Computed values

At the HSE06@PBE level, Li2BrCl (Fd-3m) shows a computed E_g of 6.36 eV.
According to HSE06@PBE, Ga5AlN6 (P31m) has a computed E_g of 3.34 eV.
At the HSE06@PBE level, cubic SrHfO3 (Pm-3m) shows a computed E_g of 5.51 eV. In experiments on it, the band gap is 6.1 eV (cubic perovskite).
According to PBE, Ba10InAl10Bi (Pmm2) (ε_biax = +2.4% in the (001) plane) has a computed E_g of 0.00 eV.
According to PBE, SiGe2P4 (P21/m) has a computed E_g of 0.00 eV.
According to r2SCAN, Mg2CdZn2O5 (R3m) (uniaxially strained by +1.5% along [0001]) has a computed E_g of 1.00 eV.
At the AM05 level, Mg4Zn3O7 (Imm2) (+3% biaxial strain in the (010) plane) shows a computed E_g of 1.86 eV.
According to HSE06@PBE, a sheet of BiInSe3 (+3.6% in-plane uniaxial strain perpendicular to the shortest lattice vector) has a computed E_g of 1.29 eV.